DFT results

r2SCAN meta-GGA predicts that a near-interfacial H_i defect in a heterostructure of a-Al₂O₃ on bixbyite In₂O₃(001) (2.3 Å deep on the bixbyite In₂O₃ side of interface 1, +1 charge state bonded to 1 O, -1 charge state bonded to 2 In) (remark: one site in one model; one charge is only metastable; the same calculation in HSE06 missed its lab check) has a transition level above valence band of bixbyite In2O3 (+1/0) of 4.38 eV.